silver orthosilicate in No. 86 was studied in r2SCAN meta-GGA, where its bulk modulus B_0 equals 72 GPa.

U3Si5 in P-62m (no spin) was studied in r2SCAN meta-GGA, where its volume per atom equals 17.9 Å³ per atom.

Sr4Pd3Ge in No. 38 was studied in r2SCAN meta-GGA, where its volume per atom equals 28.3 Å³ per atom.

Within r2SCAN meta-GGA, D019 WIr3 is found to have a formation energy of -0.37 eV atom⁻¹.

The (102) surface plane of chalcopyrite zinc silicon arsenide in No. 122 was studied in r2SCAN meta-GGA (remark: on (102), next to As and Si), where its dissociative chemisorption energy of H2 with fragments on neighbouring sites at the r²SCAN level equals -1.18 eV.

Within r2SCAN meta-GGA, CrFe11Si4 in R-3m is found to have a formation energy of -0.17 eV atom⁻¹.

Within r²SCAN+rVV10, the (210) surface plane of Pb3Ge in No. 115 (remark: perhaps lowered by a distortion) is found to have a γ_surf of 0.37 J/m².

PtSeS in No. 156 was studied in r²SCAN+D4, where its vacuum level difference across the freestanding monolayer equals 0.75 eV.

The (001) surface plane of tetragonal zinc diphosphide was studied in r2SCAN meta-GGA, where its γ_surf equals 0.62 J/m².

Within a search for hops corrected in HSE06 (with a learned potential, which alone relaxed some or all structures), Ba3Sn2O7 in I4/mmm (ion: Cu, by: interstitial, directions: 1) (remark: here with no correction for the supercell's size) is found to have an E_m (Cu_i, lowest-barrier path, HSE06) of 0.398 eV.

Within r2SCAN meta-GGA, the (210) surface plane of A15 Mo3Ga is found to have a γ_surf of 2.89 J/m².

Interstitial Al in BiIn2GaS6 in P21/m was studied in a hydrogen-like model (on r²SCAN+rVV10's band mass) (remark: a hydrogen-like estimate), where its DD-RSH-CAM donor transition level below the conduction band minimum equals 0.02 eV.